C in Fd-3m, Al-Al pair (Al_C–Al_C), energetically preferred configuration in each charge state; DFT-r2SCAN; (0/+) defect level above the top of the valence band: 0.21 eV; d(ET − EV)/dp, +1/0 level: 2 meV/GPa; pressure coefficient of the (+1/0) transition level relative to the conduction band, as depth below the CBM: 4 meV/GPa
MgZn7Se8 in F-43m, Sb on the Mg site, ordered phase of the alloy; DFT-HSE06 (remark: a charge may not be stable; the host's gap may be too narrow); (2+/3+) defect level above the top of the valence band: 0.05 eV; (2+/3+) defect level below the bottom of the conduction band: 2.44 eV
galena (PbS), Cl in an interstitial position; DD-RSH-CAM (remark: a lower state may be missing; the guest may have taken a host atom's site; spin-orbit coupling matters here, and is left out; this method missed its lab check); (-/+) defect level above the top of the valence band: 0.41 eV; (-/+) defect level below the bottom of the conduction band: 0.18 eV
WO3 in P21/c, Au on the W site; DFT-HSE06 (remark: spin-orbit coupling matters here, and is left out; less sure for a partly filled d or f shell; the host's gap is unsure); (3-/0) defect level above the top of the valence band: 1.82 eV; (3-/0) defect level below the bottom of the conduction band: 1.35 eV
LiNbO3-type LiTaO3, Bi on the Ta site; G0W0 from r²SCAN + r²SCAN relaxation energies (remark: spin-orbit coupling matters here, and is left out; the host's gap is unsure; not converged with the cell's size; not checked against measurements); (2-/0) defect level above the top of the valence band: 2.97 eV
wurtzite GaN, vacancy-Fe pair (V_Ga–Fe_Ga), net spin moment: 3 μB for charge +1, 2 μB for charge 0; DFT-r2SCAN (remark: the spin is unsure; may be a broken-symmetry spin state; this method missed its lab check); (0/+) defect level above the top of the valence band: 0.17 eV; donor ionization energy (0/+): 2.19 eV
4H-SiC, Nb on the Si site, energetically preferred configuration in each charge state; DFT-r2SCAN (remark: not checked against measurements); acceptor ionization energy (-/0): 2.39 eV; d(ET − EV)/dp, 0/-1 level: 7 meV/GPa; pressure coefficient of the (0/-1) transition level relative to the conduction band, as depth below the CBM: -5 meV/GPa
additional magnesium atom in an amorphous SiOCN matrix containing 11% hydrogen, averaged over cells with only the lowest-energy site of each counted; PBEsol on r²SCAN geometries (remark: not checked against measurements; the glass is a bond-switching model); (0/2+) defect level above the top of the valence band: 1.78 eV
Ti adsorbed on free-standing single-layer 2H-WSe2 with 2% biaxial compressive strain; r²SCAN+rVV10 + spin-orbit coupling (remark: such values missed their lab check); (+/2+) defect level above the top of the valence band: -0.51 eV; (+/2+) defect level below the bottom of the conduction band: 1.93 eV; vacuum-aligned ε(+2/+1): -5.54 eV
beta-Ga2O3 in C2/m, S-S pair (S_O–S_O), energetically preferred configuration in each charge state; DFT-r2SCAN (remark: the pair may not be bound; its two charges lie on unlike sites or axes; not checked against measurements); (0/2+) defect level above the top of the valence band: 1.24 eV; d(ET − EV)/dp, +2/0 level: 10 meV/GPa; pressure coefficient of the (+2/0) transition level relative to the conduction band, as depth below the CBM: 35 meV/GPa
monoclinic HfO2 in P21/c, Mo in an interstitial position; DFT-HSE06 (remark: a lower state may be missing; less sure for a partly filled d or f shell; the host's gap may be too narrow; this method missed its lab check); acceptor ionization energy (-/0): 5.14 eV; (-/0) defect level below the bottom of the conduction band: 0.58 eV
α-As2Se3, W on the As site, 4e Wyckoff site, 3 Se neighbours, mean distance 2.43 Å; DD-RSH-CAM (remark: a lower state may be missing; spin-orbit coupling matters here, and is left out; less sure for a partly filled d or f shell); (+/2+) defect level above the top of the valence band: 0.57 eV; (+/2+) defect level below the bottom of the conduction band: 1.59 eV; (0/+) defect level above the top of the valence band: 0.87 eV; donor ionization energy (0/+): 1.29 eV; acceptor ionization energy (-/0): 1.50 eV; (-/0) defect level below the bottom of the conduction band: 0.65 eV